Computed values

formula & space group & system & functional & result \\
\hline
Fe$_{2}$Co$_{4}$AlGe & Amm2, orthorhombic & - & r2SCAN meta-GGA & density 8.08 g/cm3; decomposition energy (negative if stable) 34 meV per atom; cohesive energy per atom 4.75 eV/atom; DOS at the Fermi level 0.17 per eV per atom \\
ScIn$_{3}$S$_{6}$ & C2/m, monoclinic & no spin & r2SCAN+rVV10 & heat of formation -1.12 eV/atom \\
Ca$_{3}$TiOS$_{4}$ & C2/m, monoclinic & - & r2SCAN meta-GGA & density 2.84 g/cm3; decomposition energy (negative if stable) 73 meV per atom; cohesive energy per atom 5.22 eV/atom; DOS at the Fermi level 0.09 per eV per atom \\
Rb$_{3}$K$_{4}$Mg$_{8}$Ga$_{8}$(NO)F$_{48}$·H$_{2}$O & P1, triclinic & - & r2SCAN meta-GGA & net magnetic moment μ 0.00 μ_B/atom \\